Computed values

Calculations on the bond-breaking step CH3CH2OH* → CH2CH2OH* + H* on iodine-precovered molybdenum (110), 5.3 I nm⁻² (1.12 nm² cell) with harmonic transition-state theory on rev-vdW-DF2 (remark: this method missed its lab check on clean surfaces' barriers; the layer rearranges into a higher form than its reference, and a lower one may exist; the barrier may be too high, as the path starts above the reactants' lowest state) yield a log₁₀ of the forward rate constant kf (s⁻¹) at 200 °C of 0.5, a log₁₀ of the forward rate constant kf (s⁻¹) at 300 °C of 2.4 and a log₁₀ of the forward rate constant kf (s⁻¹) at 400 °C of 3.7.
Calculations on the reaction Co(CO)3(NO)(g) + 2 SiCl4(g) + 5 H2(g) → CoSi2(s) + 3 CO(g) + 1/2 N2(g) + 8 HCl(g) + H2O(g) with ωB97M-V with measured sublimation enthalpies and rev-vdW-DF2's formation energy of the solid (remark: this method missed its lab check) yield a ΔH_rxn(298 K) of 1.77 eV.
Calculations on the transition state (TS) of PtF6 + SiH3N(CH3)2 → Pt(N(CH3)2)F5 + SiH3F, a gas-phase ligand exchange (triplet path, step 2 of 2) with ωB97X-D3(BJ) yield a length of the Pt–F bond that is cleaved in the reaction of 2.36 Å, a Mayer bond index of the Pt-F bond that the reaction cleaves of 0.13, a length of the Si–N bond that is cleaved in the reaction of 4.10 Å, a Mayer bond index of the Si-N bond that the reaction cleaves of 0.00, a Pt–N distance (bond formed in the reaction) of 2.44 Å and a Mayer bond order (MBO) of the Pt–N bond created during the reaction of 0.33.
Calculations on a C atom (bonded to 3 H and Al, and to Al of the surface) of intact adsorbed AlMe3 on bare a-Al2O3 (coverage 0.90 per nm²) with HSE06 ΔSCF on r²SCAN+rVV10 geometries (remark: its lab check passed, but had no case like this; one small patch, and a learned potential made the glass; at best metastable, as a reacted form is lower) yield a C 1s core ionization energy (relative to the vacuum level of the surface with no adsorbate, calibrated using one experimental peak) of 289.97 eV.